DFT results

BeZnSTe (Cm), -1.6% biaxial strain in the (001) plane / DFT-r2SCAN / unit-cell parameter a: 12.49 Å / unit cell dimension b: 3.840 Å / c lattice constant: 6.899 Å / density: 4.760 g cm⁻³ / average nearest-neighbor distance: 2.253 Å / distance from sulfur to the closest atom in its first coordination shell: 2.104 Å
AlB5N6 (R32), -1% biaxial strain parallel to (0001) / PBE+D3(BJ) / unit-cell parameter a: 4.481 Å / c lattice constant: 19.35 Å / density: 2.443 g cm⁻³ / average nearest-neighbor distance: 1.472 Å / distance from aluminum to the closest atom in its first coordination shell: 1.713 Å / largest Al–ligand distance in the first coordination shell: 1.713 Å